Relaxed structures from a DFT study of interstitial O near the interface of orthorhombic Hf0.5Zr0.5O2(100) on amorphous SiO2

They can include metastable forms and reference structures, such as a clean host or a free molecule. Learned potentials proposed many of the starting structures, and made any amorphous part.

A periodic cell (Hf25O175Si37Zr25), relaxed in r2SCAN:
262
Lattice="11.3069 0 0 0.0483 11.343 0 0 0 25.8547" pbc="T T T"
O 9.717 8.001 0.023
O 11.232 10.264 0.049
O 6.802 1.076 0.149
O 2.898 6.004 0.175
O 4.979 7.644 0.243
O 0.378 6.791 0.317
O 7.298 8.84 0.254
O 9.362 1.94 0.382
O 4.905 4.118 0.403
O 2.493 10.92 0.392
Zr 2.449 1.852 0.971
Zr 9.144 4.153 0.989
Hf 1.121 4.983 0.957
Hf 3.597 9.287 1.048
Zr 11.323 8.604 1.214
Zr 4.671 5.834 1.311
Zr 6.865 10.698 1.26
Hf 5.946 2.788 1.366
Hf 8.255 7.41 1.414
Hf 10.507 0.61 1.459
O 8.828 10.746 1.741
O 4.287 1.603 1.775
O 10.95 3.724 1.859
O 6.623 6.201 1.866
O 1.901 8.458 1.878
O 2.058 3.423 2.445
O 5.338 10.1 2.382
O 0.967 1.102 2.475
O 7.712 3.337 2.455
O 8.918 5.628 2.603
O 9.93 7.94 2.576
O 6.518 1.031 2.739
O 3.225 5.601 2.676
O 4.191 7.926 2.662
O 11.067 10.242 2.704
O 0.723 6.159 2.943
O 5.307 4.047 3.001
O 7.502 8.696 2.967
O 9.82 1.623 3.133
O 3.038 10.743 3.055
Zr 4.625 0.527 3.623
Zr 0.284 2.869 3.638
Zr 2.45 7.35 3.63
Zr 7.079 5.133 3.67
Zr 9.291 9.715 3.735
Hf 7.974 1.829 4.029
Hf 3.449 4.095 4.032
Hf 10.331 6.32 4.032
Hf 5.67 8.611 3.963
Hf 1.285 10.898 4
O 3.515 2.003 4.459
O 10.353 4.258 4.528
O 5.838 6.552 4.472
O 1.26 8.808 4.506
O 8.11 11.116 4.532
O 0.529 1.298 5.048
O 5.087 10.355 5.032
O 7.313 3.573 5.075
O 2.769 5.833 5.137
O 9.588 8.11 5.069
O 1.698 3.575 5.238
O 8.487 5.848 5.232
O 6.2 1.313 5.335
O 3.958 8.104 5.265
O 10.731 10.401 5.286
O 4.706 4.272 5.72
O 0.201 6.541 5.732
O 6.98 8.829 5.678
O 2.49 11.098 5.736
O 9.184 2.034 5.771
Zr 2.324 1.82 6.302
Zr 9.122 4.103 6.315
Zr 4.589 6.369 6.294
Zr 0.09 8.652 6.288
Zr 6.87 10.909 6.298
Hf 10.383 0.652 6.625
Hf 8.139 7.447 6.603
Hf 3.67 9.698 6.623
Hf 5.878 2.896 6.672
Hf 1.382 5.154 6.671
O 6.447 6.251 7.112
O 1.944 8.577 7.138
O 4.158 1.752 7.188
O 10.967 3.993 7.172
O 8.696 10.852 7.181
O 0.842 1.149 7.614
O 7.639 3.454 7.735
O 3.162 5.677 7.71
O 9.906 7.976 7.657
O 5.42 10.256 7.669
O 11.05 10.238 7.843
O 2.01 3.412 7.939
O 8.794 5.711 7.856
O 4.294 8.001 7.871
O 6.546 1.179 7.989
O 7.525 8.586 8.335
O 9.776 1.773 8.435
O 5.25 3.976 8.423
O 0.763 6.283 8.356
O 3.078 10.833 8.388
Zr 6.951 5.248 8.925
Zr 2.514 7.462 8.896
Zr 9.229 9.766 8.904
Zr 4.759 0.667 8.978
Zr 0.188 2.914 8.964
Hf 10.22 6.452 9.196
Hf 1.231 10.85 9.16
Hf 5.713 8.734 9.3
Hf 7.945 1.955 9.365
Hf 3.433 4.075 9.352
O 5.702 6.64 9.689
O 1.208 8.79 9.661
O 10.309 4.384 9.831
O 3.534 2.001 9.987
O 8.293 11.304 9.986
O 0.63 1.238 10.12
O 2.727 5.855 10.271
O 9.609 8.187 10.252
O 5.158 10.489 10.272
O 7.303 3.732 10.425
O 8.413 6.012 10.416
O 10.721 10.412 10.386
O 6.192 1.483 10.642
O 1.598 3.578 10.622
O 3.895 8.236 10.551
O 4.67 4.336 11.044
O 11.31 6.58 11.034
O 7.029 8.982 10.953
O 2.262 10.866 11.129
O 9.166 2.237 11.162
Zr 2.177 1.592 11.516
Zr 9.042 4.316 11.514
Zr 4.461 6.437 11.46
Zr 0.141 8.701 11.472
Hf 10.001 0.444 11.69
Zr 6.75 10.991 11.702
Hf 1.232 5.296 11.865
Hf 8.246 7.595 11.854
Hf 5.912 3.078 12.112
O 6.394 6.419 12.168
O 1.841 8.265 12.305
Hf 3.365 9.546 12.313
O 10.853 4.029 12.537
O 0.278 1.516 12.624
O 8.471 11.148 12.619
O 3.004 5.85 12.843
O 3.481 1.032 12.95
O 9.895 8.223 12.908
O 8.783 5.848 13.019
O 10.973 10.371 12.979
O 5.173 10.422 13.105
O 6.086 1.309 13.161
O 1.873 3.352 13.242
O 7.45 3.847 13.24
O 4.621 7.786 13.194
Si 0.269 2.904 13.429
O 7.294 8.337 13.542
O 4.529 3.487 13.551
Si 6.113 7.285 13.584
Si 4.787 0.539 13.788
O 0.792 5.911 13.784
Si 10.336 9.315 14.052
Si 7.81 5.188 14.164
O 2.704 9.918 14.172
Si 3.152 3.588 14.341
Si 2.271 6.183 14.331
O 6.492 6.068 14.632
O 0.315 8.755 14.841
O 11.009 2.688 14.88
O 2.888 4.941 15.176
O 2.552 7.497 15.199
Si 1.886 8.98 15.187
O 9.206 9.607 15.175
O 4.704 0.695 15.41
O 2.808 2.399 15.377
O 8.681 4.979 15.505
O 0.338 0.288 15.983
Si 11.03 1.758 16.206
Si 4.018 1.887 16.304
O 5.032 3.165 16.475
O 9.531 7.342 16.474
O 9.484 1.551 16.636
Si 9.404 5.755 16.745
Si 9.232 8.932 16.668
O 1.811 9.585 16.708
O 10.8 4.998 17.068
Si 0.559 10.505 17.165
O 0.522 2.617 17.317
O 7.446 2.988 17.379
O 10.475 9.675 17.425
O 7.819 9.107 17.494
Si 5.982 3.542 17.734
O 3.419 1.54 17.766
Si 8.68 2.123 17.916
Si 11.065 3.79 18.132
O 8.617 5.53 18.121
O 6.08 5.109 18.166
O 0.827 0.004 18.514
O 9.716 3.083 18.724
O 8.124 0.898 18.8
O 5.403 2.699 18.975
Si 7.327 5.737 19.035
Si 7.143 8.86 18.98
Si 4.07 1.833 19.233
O 5.543 9.055 19.297
O 0.647 4.291 19.355
O 7.325 7.307 19.357
O 4.405 0.279 19.667
O 1.283 6.857 19.691
O 0.611 9.341 20.028
O 7.924 9.868 19.978
Si 0.392 10.925 19.999
Si 8.522 0.001 20.082
O 10.157 11.253 20.199
O 3.228 2.569 20.415
O 7.466 4.937 20.432
Si 1.156 5.397 20.382
O 3.122 8.647 20.422
Si 1.575 8.193 20.564
O 5.378 0.754 20.679
Si 4.715 8.744 20.676
O 2.623 5.039 20.917
O 1.16 0.349 21.148
O 5.057 4.29 21.153
O 8.051 0.743 21.414
Si 3.552 3.838 21.417
O 5.235 7.377 21.381
Si 6.552 4.489 21.69
O 0.189 5.502 21.683
O 5.003 9.838 21.846
Si 4.869 0.069 22.097
O 1.079 7.928 22.089
O 7.102 3.092 22.269
O 3.389 0.481 22.479
Si 1.79 0.626 22.593
Si 7.341 1.538 22.585
O 6.492 5.638 22.839
Si 0.471 6.612 22.838
Si 5.507 6.927 22.916
O 5.987 0.748 23.041
O 3.396 3.644 23.026
O 1.428 2.102 23.158
O 4.124 6.626 23.681
O 10.424 6.779 23.695
O 1.314 10.895 23.697
O 6.246 8.11 23.772
O 8.343 1.489 23.856
O 1.64 6.201 23.86
Si 2.526 2.845 24.142
Si 2.855 6.926 24.671
O 3.338 1.742 24.985
O 2.707 8.463 25.15
Si 5.925 8.646 25.247
Si 8.017 1.94 25.343
Si 10.218 6.457 25.286
Si 1.186 11.092 25.282
O 1.883 3.589 25.487
O 10.709 4.809 25.542
O 5.249 10.083 25.589
O 7.478 3.429 25.677
O 0.627 1.218 25.795
O 8.667 5.917 25.832

A periodic cell (Hf25O175Si37Zr25, charge -2), relaxed in r2SCAN:
262
Lattice="11.3069 0 0 0.0483 11.343 0 0 0 25.8547" pbc="T T T"
O 7.292 3.643 0.046
O 6.582 1.229 0.089
O 9.686 8.017 0.057
O 11.231 10.264 0.052
O 2.825 6 0.173
O 4.856 7.596 0.186
O 9.219 1.872 0.313
O 0.313 6.754 0.337
O 7.166 8.697 0.371
O 2.478 10.941 0.385
O 4.652 4.011 0.514
Zr 9 4.059 0.845
Zr 2.475 1.86 0.936
Hf 1.021 4.925 0.913
Hf 3.593 9.328 1.107
Zr 6.949 10.752 1.066
Zr 11.321 8.599 1.198
Hf 6.009 2.807 1.327
Zr 4.618 5.793 1.282
Hf 10.454 0.591 1.436
Hf 8.249 7.362 1.455
O 4.254 1.522 1.767
O 10.918 3.629 1.808
O 6.564 6.165 1.877
O 1.892 8.415 1.895
O 8.805 10.688 1.932
O 0.97 1.072 2.445
O 2.053 3.41 2.433
O 5.424 10.056 2.359
O 7.759 3.311 2.548
O 8.899 5.612 2.6
O 9.977 7.912 2.599
O 6.553 1.025 2.688
O 3.257 5.582 2.716
O 4.188 7.915 2.671
O 11.086 10.22 2.693
O 0.726 6.079 2.951
O 3.059 10.653 3.017
O 9.823 1.575 3.138
O 5.326 4 3.072
O 7.558 8.515 3.111
Zr 4.68 0.483 3.536
Zr 0.274 2.844 3.576
Zr 7.077 5.101 3.65
Zr 2.447 7.31 3.615
Zr 9.287 9.683 3.737
Hf 5.686 8.585 3.937
Hf 7.969 1.807 4.023
Hf 3.467 4.042 4.015
Hf 10.322 6.281 4.006
Hf 1.297 10.872 3.959
O 3.515 1.93 4.446
O 10.349 4.216 4.531
O 5.824 6.513 4.511
O 1.263 8.775 4.511
O 8.107 11.082 4.577
O 0.538 1.263 5.029
O 5.092 10.329 5.026
O 7.311 3.551 5.124
O 9.604 8.063 5.104
O 1.708 3.534 5.244
O 2.777 5.796 5.153
O 8.489 5.816 5.241
O 6.197 1.292 5.323
O 3.954 8.076 5.268
O 10.739 10.369 5.279
O 0.209 6.496 5.737
O 6.962 8.799 5.734
O 2.48 11.047 5.732
O 9.193 2.006 5.784
O 4.684 4.223 5.757
Zr 2.341 1.775 6.258
Zr 9.132 4.074 6.296
Zr 4.602 6.337 6.267
Zr 0.103 8.611 6.262
Zr 6.874 10.881 6.281
Hf 10.401 0.619 6.595
Hf 8.151 7.415 6.59
Hf 3.686 9.665 6.597
Hf 5.892 2.868 6.663
Hf 1.4 5.114 6.655
O 6.454 6.21 7.134
O 1.958 8.537 7.144
O 4.165 1.713 7.194
O 10.979 3.957 7.183
O 8.704 10.827 7.197
O 0.848 1.123 7.607
O 3.174 5.642 7.728
O 9.915 7.952 7.674
O 5.422 10.229 7.679
O 7.655 3.425 7.763
O 11.07 10.205 7.83
O 8.812 5.682 7.861
O 4.31 7.972 7.876
O 6.558 1.149 7.994
O 2.025 3.377 7.959
O 0.777 6.253 8.363
O 7.541 8.551 8.367
O 3.087 10.806 8.392
O 9.791 1.738 8.454
O 5.265 3.936 8.453
Zr 0.198 2.882 8.949
Zr 6.962 5.223 8.916
Zr 2.528 7.429 8.876
Zr 9.247 9.739 8.883
Zr 4.762 0.639 8.961
Hf 1.239 10.829 9.137
Hf 10.233 6.431 9.184
Hf 3.443 4.052 9.346
Hf 5.721 8.71 9.291
Hf 7.953 1.936 9.356
O 5.706 6.611 9.706
O 1.23 8.767 9.664
O 10.327 4.36 9.838
O 3.551 1.97 10.009
O 8.31 11.28 10.003
O 0.659 1.211 10.124
O 2.743 5.831 10.286
O 9.628 8.163 10.263
O 5.178 10.467 10.277
O 7.314 3.712 10.447
O 8.427 5.992 10.415
O 10.736 10.388 10.367
O 3.908 8.216 10.569
O 6.209 1.465 10.653
O 1.616 3.55 10.652
O 11.331 6.556 11.039
O 7.032 8.956 10.976
O 4.672 4.304 11.079
O 2.28 10.837 11.14
O 9.181 2.219 11.168
Zr 2.196 1.561 11.52
Zr 9.065 4.293 11.5
Zr 4.475 6.413 11.464
Zr 0.164 8.68 11.451
Hf 10.006 0.422 11.664
Zr 6.77 10.972 11.692
Hf 8.262 7.575 11.843
Hf 1.254 5.273 11.863
Hf 5.924 3.054 12.114
O 6.412 6.394 12.176
O 1.853 8.241 12.32
Hf 3.381 9.519 12.307
O 10.88 4.008 12.538
O 0.277 1.49 12.629
O 8.496 11.119 12.622
O 3.023 5.817 12.864
O 9.911 8.207 12.904
O 11.015 10.352 12.948
O 3.486 0.993 12.987
O 8.8 5.826 13.008
O 5.19 10.393 13.112
O 6.106 1.279 13.163
O 4.638 7.758 13.21
O 1.901 3.282 13.296
O 7.46 3.822 13.259
Si 0.287 2.879 13.427
O 4.543 3.42 13.602
Si 6.131 7.262 13.586
O 7.321 8.303 13.563
Si 4.811 0.51 13.794
O 0.806 5.865 13.798
Si 10.359 9.315 14.019
Si 7.824 5.174 14.15
O 2.73 9.874 14.191
Si 2.284 6.13 14.344
Si 3.171 3.512 14.403
O 6.502 6.041 14.637
O 0.316 8.746 14.842
O 11.033 2.696 14.887
O 9.228 9.669 15.125
O 2.892 4.889 15.202
O 2.54 7.45 15.222
Si 1.892 8.943 15.186
O 4.771 0.668 15.427
O 2.852 2.345 15.496
O 8.713 5.008 15.489
O 0.379 0.314 15.993
Si 11.06 1.779 16.215
Si 4.105 1.828 16.373
O 9.491 7.407 16.442
O 5.042 3.166 16.508
O 9.509 1.562 16.625
Si 9.21 9.005 16.615
Si 9.413 5.816 16.712
O 1.804 9.562 16.708
O 10.81 5.059 17.046
Si 0.569 10.507 17.156
O 0.523 2.661 17.333
O 7.485 3.097 17.265
O 7.776 9.249 17.391
O 10.461 9.71 17.396
Si 6.031 3.625 17.699
O 3.715 1.397 17.893
Si 8.668 2.193 17.851
O 6.09 5.212 18.045
Si 11.051 3.85 18.116
O 8.635 5.61 18.099
O 0.89 11.336 18.513
O 8.015 1.002 18.708
O 9.693 3.139 18.684
Si 7.303 5.875 18.933
Si 7.046 8.994 18.854
O 5.563 2.833 19.024
O 7.27 7.448 19.187
O 5.435 9.132 19.174
Si 4.287 1.896 19.352
O 0.591 4.37 19.357
O 1.244 6.935 19.696
O 7.783 9.992 19.886
Si 8.421 0.105 19.992
Si 0.298 10.972 19.976
O 10.052 11.306 20.027
O 0.51 9.391 20.082
O 4.812 0.627 20.177
O 3.283 2.699 20.352
O 7.402 5.175 20.366
Si 1.073 5.48 20.396
O 3.06 8.766 20.399
Si 1.525 8.267 20.587
Si 4.67 8.836 20.607
O 2.514 5.101 20.965
O 4.972 4.522 21.085
O 0.956 0.446 21.152
O 7.97 0.865 21.31
O 5.18 7.486 21.341
Si 3.519 3.946 21.405
Si 6.483 4.684 21.596
O 0.085 5.603 21.67
O 5.049 9.972 21.697
Si 4.713 0.206 21.75
O 7.067 3.264 21.999
O 1.065 7.977 22.111
O 3.253 0.469 22.312
Si 7.215 1.735 22.422
Si 1.685 0.68 22.565
O 5.768 1.039 22.638
O 6.429 5.758 22.803
Si 0.419 6.671 22.862
Si 5.42 7.032 22.895
O 3.405 3.665 22.998
O 1.383 2.177 23.099
O 4.027 6.709 23.626
O 8.13 1.794 23.727
O 10.376 6.846 23.712
O 1.258 10.951 23.684
O 6.172 8.181 23.763
O 1.586 6.222 23.861
Si 2.5 2.866 24.104
Si 2.79 6.966 24.7
O 3.277 1.716 24.903
Si 8.07 1.187 25.198
O 2.59 8.493 25.179
Si 10.159 6.464 25.297
Si 5.856 8.613 25.279
O 8.274 10.948 25.268
Si 1.166 11.112 25.283
O 1.853 3.598 25.433
O 10.644 4.794 25.482
O 5.186 10.051 25.592
O 0.591 1.232 25.789
O 8.624 5.943 25.808

A periodic cell (Hf25O175Si37Zr25, charge -2), relaxed in r2SCAN:
262
Lattice="11.3069 0 0 0.0483 11.343 0 0 0 25.8547" pbc="T T T"
O 7.541 3.346 0.011
O 6.623 1.004 0.146
O 2.816 5.862 0.073
O 9.702 7.979 0.066
O 11.29 10.137 0.081
O 4.753 7.497 0.16
O 0.36 6.73 0.3
O 2.562 10.835 0.342
O 4.9 4.044 0.404
O 7.14 8.691 0.389
Hf 3.719 9.066 0.827
Zr 2.481 1.756 0.947
Zr 9.028 4.133 0.9
Hf 1.069 4.895 0.904
Zr 4.646 5.821 1.222
Hf 6.074 2.746 1.273
Zr 0.048 8.506 1.262
Hf 10.469 0.471 1.419
Hf 8.215 7.368 1.431
Zr 6.844 10.665 1.379
O 4.288 1.549 1.784
O 10.893 3.544 1.751
O 6.594 6.125 1.875
O 1.96 8.404 1.855
O 8.807 10.563 1.852
O 2.031 3.378 2.428
O 5.316 10.069 2.443
O 0.962 1.045 2.476
O 7.741 3.307 2.548
O 3.207 5.569 2.637
O 8.894 5.596 2.597
O 9.919 7.892 2.612
O 6.558 0.991 2.735
O 4.24 7.873 2.661
O 11.076 10.178 2.714
O 0.689 6.107 2.913
O 9.773 1.526 3.074
O 5.31 3.972 3.057
O 7.484 8.601 3.056
O 3.029 10.785 3.186
Zr 0.256 2.807 3.548
Zr 4.609 0.531 3.605
Zr 7.041 5.082 3.649
Zr 2.475 7.322 3.574
Zr 9.28 9.663 3.749
Hf 7.97 1.809 4.037
Hf 3.451 4.065 3.984
Hf 10.306 6.268 4.006
Hf 5.646 8.585 3.981
Hf 1.263 10.879 4.003
O 3.5 1.986 4.495
O 10.323 4.194 4.503
O 5.818 6.516 4.517
O 1.244 8.752 4.502
O 8.092 11.073 4.565
O 0.5 1.278 5.05
O 7.301 3.548 5.13
O 2.773 5.807 5.121
O 9.581 8.058 5.099
O 5.074 10.345 5.073
O 1.677 3.553 5.228
O 8.476 5.812 5.24
O 6.189 1.297 5.341
O 3.935 8.087 5.273
O 10.715 10.361 5.3
O 0.182 6.485 5.736
O 6.959 8.802 5.734
O 9.183 1.999 5.779
O 4.676 4.242 5.751
O 2.43 11.066 5.807
Zr 2.315 1.809 6.278
Zr 9.121 4.076 6.292
Zr 4.586 6.338 6.269
Zr 0.097 8.603 6.261
Zr 6.86 10.888 6.291
Hf 10.389 0.621 6.614
Hf 1.389 5.119 6.637
Hf 8.139 7.413 6.594
Hf 3.667 9.685 6.616
Hf 5.873 2.881 6.665
O 6.439 6.22 7.136
O 1.944 8.537 7.143
O 4.148 1.723 7.206
O 10.968 3.962 7.176
O 8.691 10.835 7.204
O 0.83 1.138 7.629
O 3.158 5.652 7.717
O 9.903 7.958 7.669
O 5.417 10.237 7.697
O 7.642 3.434 7.76
O 11.06 10.209 7.84
O 2.016 3.387 7.945
O 8.8 5.688 7.859
O 4.296 7.983 7.883
O 6.545 1.16 8.002
O 0.766 6.261 8.358
O 7.53 8.555 8.37
O 3.083 10.803 8.421
O 9.776 1.75 8.454
O 5.254 3.952 8.45
Zr 0.187 2.896 8.949
Zr 6.954 5.233 8.915
Zr 2.515 7.439 8.875
Zr 9.232 9.746 8.887
Zr 4.755 0.646 8.971
Hf 1.226 10.842 9.145
Hf 10.225 6.44 9.179
Hf 3.432 4.064 9.341
Hf 5.71 8.723 9.298
Hf 7.941 1.946 9.358
O 5.7 6.622 9.709
O 1.225 8.78 9.668
O 10.308 4.372 9.827
O 3.539 1.985 10.003
O 8.3 11.293 10.005
O 0.639 1.223 10.135
O 2.741 5.844 10.281
O 9.62 8.172 10.26
O 5.17 10.478 10.292
O 7.303 3.723 10.446
O 8.416 6.004 10.414
O 10.725 10.399 10.372
O 1.601 3.57 10.625
O 3.901 8.227 10.579
O 6.198 1.476 10.659
O 11.327 6.572 11.028
O 7.028 8.97 10.978
O 4.66 4.314 11.075
O 9.173 2.235 11.168
O 2.272 10.853 11.152
Zr 2.193 1.576 11.513
Zr 9.056 4.308 11.497
Zr 4.475 6.426 11.464
Zr 0.155 8.693 11.45
Hf 10.006 0.441 11.666
Zr 6.764 10.985 11.701
Hf 1.256 5.297 11.85
Hf 8.256 7.586 11.842
Hf 5.922 3.07 12.112
O 6.407 6.404 12.181
O 1.841 8.26 12.33
Hf 3.372 9.53 12.318
O 10.883 4.034 12.511
O 0.279 1.514 12.634
O 8.492 11.14 12.623
O 3.015 5.855 12.859
O 9.905 8.222 12.899
O 3.488 1.033 12.98
O 8.799 5.841 13.009
O 11.005 10.372 12.95
O 5.176 10.416 13.123
O 6.103 1.299 13.173
O 1.922 3.331 13.238
O 4.636 7.773 13.218
O 7.463 3.835 13.253
Si 0.31 2.919 13.397
O 4.56 3.469 13.602
Si 6.129 7.274 13.591
O 7.316 8.318 13.56
Si 4.802 0.536 13.798
O 0.795 5.894 13.783
Si 10.345 9.333 14.015
Si 7.826 5.184 14.15
O 2.714 9.902 14.201
Si 2.268 6.172 14.337
Si 3.172 3.564 14.372
O 6.509 6.056 14.642
O 0.296 8.773 14.85
O 11.128 2.781 14.88
O 9.2 9.669 15.11
O 2.884 4.928 15.187
O 2.515 7.484 15.23
Si 1.869 8.98 15.202
O 4.74 0.699 15.429
O 2.833 2.39 15.447
O 8.716 5.001 15.487
O 0.356 0.342 15.982
Si 11.093 1.834 16.179
Si 4.062 1.871 16.351
O 9.479 7.404 16.442
O 9.516 1.69 16.498
O 5.026 3.185 16.517
Si 9.18 9.001 16.597
Si 9.404 5.812 16.716
O 1.761 9.604 16.725
O 10.805 5.068 17.063
Si 0.512 10.543 17.157
O 0.549 2.676 17.33
O 7.464 3.092 17.3
O 7.737 9.227 17.357
O 10.411 9.732 17.384
Si 6.007 3.608 17.727
Si 8.695 2.198 17.786
O 3.601 1.474 17.857
Si 11.065 3.85 18.12
O 6.061 5.19 18.092
O 8.609 5.593 18.09
O 0.711 0.05 18.519
O 8.141 0.888 18.531
O 9.707 3.117 18.669
Si 7.014 8.976 18.819
Si 7.292 5.863 18.946
O 5.528 2.781 19.031
O 5.404 9.108 19.123
O 7.264 7.439 19.178
Si 4.197 1.905 19.322
O 0.623 4.362 19.352
O 1.277 6.933 19.677
O 7.726 9.994 19.848
Si 8.388 0.096 19.914
O 0.54 9.39 20.025
Si 0.244 10.961 19.997
O 4.614 0.551 20.065
O 9.991 11.229 20.173
O 3.276 2.721 20.385
O 7.411 5.17 20.38
Si 1.113 5.479 20.381
O 3.073 8.769 20.421
Si 1.536 8.268 20.57
Si 4.685 8.845 20.585
O 2.563 5.126 20.954
O 7.795 1.019 21.063
O 0.914 0.432 21.166
O 5.019 4.491 21.192
O 5.239 7.521 21.325
Si 3.536 3.959 21.447
O 0.106 5.598 21.639
O 5.095 10.007 21.645
Si 4.628 0.212 21.655
Si 6.533 4.736 21.663
O 1.041 7.989 22.085
O 7.164 3.361 22.156
O 3.201 0.375 22.318
Si 7.134 1.776 22.304
O 5.633 1.189 22.449
Si 1.642 0.618 22.587
O 6.531 5.866 22.816
Si 0.452 6.658 22.837
Si 5.514 7.133 22.897
O 3.357 3.658 23.027
O 1.378 2.108 23.147
O 8.012 1.502 23.598
O 4.118 6.742 23.572
O 6.31 8.347 23.633
O 10.418 6.824 23.706
O 1.225 10.87 23.688
O 1.66 6.173 23.761
Si 2.503 2.807 24.13
Si 2.866 6.883 24.638
O 7.651 10.509 24.644
O 3.331 1.688 24.922
Si 6.509 9.323 24.877
Si 7.904 0.763 24.994
O 2.557 8.412 25.069
Si 10.187 6.448 25.288
Si 1.218 10.991 25.298
O 1.837 3.494 25.475
O 10.658 4.786 25.491
O 5.263 10.095 25.568
O 0.648 1.111 25.816
O 9.23 1.08 25.831
O 8.622 5.93 25.793
